- cubic NiAl (110) on a rock-salt MgO (100) substrate: r2SCAN+rVV10 shortest nearest-neighbor distance across the interface 1.95 Å, interfacial dipole shift 1.93 eV
- cubic Nb3Pt (100) on a hexagonal AlN (10-10) substrate, fit 2: r2SCAN+rVV10 shortest nearest-neighbor distance across the interface 2.08 Å, interfacial dipole shift 0.690 eV
- cubic LaPd3 (100) on a cubic BAs (100) substrate, fit 4: r2SCAN+rVV10 shortest nearest-neighbor distance across the interface 2.18 Å
- fcc Ni (100) on an orthorhombic MoO3 (100) substrate: r2SCAN+rVV10 shortest nearest-neighbor distance across the interface 1.89 Å, interfacial dipole shift -1.45 eV
- trigonal SiO2 (10-11) on a tetragonal ZnSnAs2 (110) substrate, fit 2: r2SCAN+rVV10 shortest nearest-neighbor distance across the interface 1.86 Å
- cubic HfN (100) on a rock-salt MgO (100) substrate, fit 2: r2SCAN+rVV10 shortest nearest-neighbor distance across the interface 2.33 Å, interfacial dipole shift 1.24 eV
- orthorhombic TiSi (001) on a hexagonal AlN (0001)A substrate, fit 2: r2SCAN+rVV10 shortest nearest-neighbor distance across the interface 1.89 Å
- R32 Ni3S2(10-11) on Pm-3m BaSnO3(100): r2SCAN+rVV10 shortest nearest-neighbor distance across the interface 2.04 Å, interfacial dipole shift 0.489 eV
- P63/mmc Cd(10-10) on Pm-3m KTaO3(110): r2SCAN+rVV10 shortest nearest-neighbor distance across the interface 2.22 Å, interfacial dipole shift 0.154 eV
- tetragonal Ba2Nb5O9 (001) on a tetragonal BaTiO3 (100) substrate: r2SCAN+rVV10 shortest nearest-neighbor distance across the interface 2.15 Å, interfacial dipole shift -1.95 eV
- Pm-3m NiAl(110) on Pm-3m BaZrO3(100): r2SCAN+rVV10 shortest nearest-neighbor distance across the interface 1.96 Å, interfacial dipole shift 1.94 eV
- NaCl-type LaBi (100) on a cubic KBr (100) substrate, fit 2: r2SCAN+rVV10 shortest nearest-neighbor distance across the interface 3.39 Å, interfacial dipole shift 0.830 eV
- Fm-3m TiN(100) on Pm-3m SrTiO3(100): r2SCAN+rVV10 shortest nearest-neighbor distance across the interface 2.00 Å, interfacial dipole shift -1.09 eV
- β-MoTe2 (001) on a cubic Li2Te (110) substrate, fit 2: r2SCAN+rVV10 shortest nearest-neighbor distance across the interface 3.08 Å, interfacial dipole shift 0.166 eV
- Fm-3m Pt(111) on P-3m1 Ge2Sb2Te5(0001): r2SCAN+rVV10 shortest nearest-neighbor distance across the interface 2.54 Å, interfacial dipole shift 1.33 eV
- tetragonal LaOCl (001) on a cubic Si (100) substrate: r2SCAN+rVV10 shortest nearest-neighbor distance across the interface 2.35 Å, interfacial dipole shift -0.815 eV
- monoclinic NbAs2 (10-1) on a cubic C (111) substrate, fit 3: r2SCAN+rVV10 shortest nearest-neighbor distance across the interface 1.98 Å
- hexagonal Mg (0001) on a skutterudite IrSb3 (110) substrate: r2SCAN+rVV10 shortest nearest-neighbor distance across the interface 2.52 Å
- bcc Mo (111) on a hexagonal MgTe (10-10) substrate: r2SCAN+rVV10 shortest nearest-neighbor distance across the interface 2.75 Å, interfacial dipole shift -0.765 eV
- orthorhombic SrHfO3 (010) on a cubic ZnAl2O4 (100) substrate, fit 2: r2SCAN+rVV10 shortest nearest-neighbor distance across the interface 1.80 Å, interfacial dipole shift -0.986 eV
- cubic MgAg (110) on a cubic SrS (100) substrate: r2SCAN+rVV10 shortest nearest-neighbor distance across the interface 2.77 Å, interfacial dipole shift 1.60 eV
- fcc Pt (110) on an orthorhombic LaFeO3 (100) substrate: r2SCAN+rVV10 shortest nearest-neighbor distance across the interface 1.97 Å, interfacial dipole shift 0.439 eV
- orthorhombic IrGe (011) on a half-Heusler TaRuSb (110) substrate: r2SCAN+rVV10 shortest nearest-neighbor distance across the interface 2.46 Å, interfacial dipole shift 0.791 eV
- rutile IrO2 (110) on an orthorhombic BaTiO3 (100) substrate: r2SCAN+rVV10 shortest nearest-neighbor distance across the interface 1.91 Å, interfacial dipole shift 0.646 eV
- C2/m Ta2Te3(20-1) on Fm-3m NaBr(110): r2SCAN+rVV10 shortest nearest-neighbor distance across the interface 3.16 Å, interfacial dipole shift 0.0333 eV
- delafossite PtCoO2 (0001) on a cubic Li2Te (111) substrate: r2SCAN+rVV10 shortest nearest-neighbor distance across the interface 2.38 Å, interfacial dipole shift 2.80 eV
- monoclinic Pd7Se2 (10-1) on a tetragonal WO3 (001) substrate: r2SCAN+rVV10 shortest nearest-neighbor distance across the interface 2.21 Å, interfacial dipole shift -1.59 eV
- cubic YSb (100) on a cubic CaO (100) substrate: r2SCAN+rVV10 shortest nearest-neighbor distance across the interface 2.20 Å, interfacial dipole shift 1.94 eV
- monoclinic MoO2 (10-1) on an antifluorite Na2Te (110) substrate, fit 2: r2SCAN+rVV10 shortest nearest-neighbor distance across the interface 2.24 Å, interfacial dipole shift 1.37 eV
- Fm-3m Ir(100) on Fm-3m MgS(100): r2SCAN+rVV10 shortest nearest-neighbor distance across the interface 2.42 Å, interfacial dipole shift 2.34 eV
- Fm-3m Au(111) on P2/c ZnWO4(010): r2SCAN+rVV10 shortest nearest-neighbor distance across the interface 2.76 Å, interfacial dipole shift 0.0801 eV
- Pnma Co2Si(101) on Pnma LaScO3(100): r2SCAN+rVV10 shortest nearest-neighbor distance across the interface 1.74 Å, interfacial dipole shift 1.65 eV